Calculated properties

Compound & System & Theory & Result \\
\hline
the gas-phase ligand exchange BBr3 + SiH2Cl2 → BHBr2 + SiHBrCl2 & - & ωB97X-D3(BJ) & R_B–Br (reacting bond in reactant 1) 1.89 Å; MBO of the reacting B–Br bond in reactant 1 1.38; Hirshfeld charge of B in the first reactant 0.09 e; R_Si–H (reacting bond in reactant 2) 1.47 Å; BO_Mayer(Si–H) of the reacting bond in reactant 2 0.94; silicon partial charge in reactant 2 (Hirshfeld scheme) 0.35 e \\
an intermediate of the gas-phase ligand exchange MoH(O)2Br + BH3 → MoH2(O)2 + BH2Br & singlet, whose only reacting bonds are the old Mo-Br and the new Mo-H, off the path & ωB97X-D3(BJ) & d(B–Br) for the bond formed by the reaction 4.78 Å; Mayer bond order (MBO) of the B–Br bond created during the reaction 0.00 \\